compound  symmetry  case  functional  remark  magnetic moment [μB/atom]
Fe4BiAs  Imma  -  vdW-DF2  -  1.66
Cr₂Ni₃Pt₃  No. 69  -  LDA  -  0.57
Mn₂PtSn  No. 216  -  r²SCAN  not the ground state  2.12
Sn2MnTe4  C2/m  -  r²SCAN+rVV10  -  0.57
MnCoNiZn  No. 216  -  MS-PBEl  -  1.14
CoPd₅  No. 189  -  r²SCAN  -  0.65
CaCo₂Si₂  No. 139  at the lattice parameters of CaAg₂Si₂  HSEsol  -  0.31
Zr₂CrMnFe₂  No. 12  -  r²SCAN  doubtful  0.68
YVOSe₂  No. 12  at p = 10 GPa  r²SCAN  -  0.40
RbFeF₆  No. 166  -  B3LYP  -  0.38
Ca5VO6  C2/m  -  r²SCAN  not the ground state  0.25
WRuCoNi  No. 47  biaxial ε_∥ = +1%, (001) plane  HSE  -  0.45
NbCoGa₂  No. 123  -  HSE12s  -  0.46
Li3RhO4  Cmmm  +2% biaxial strain in the (010) plane  LDA  -  0.00
PrAuSn  P63mc  on the lattice of PrAuGe  HSE  -  0.68
Fe₂Co  No. 139  -  PBEsol+SOC  -  2.33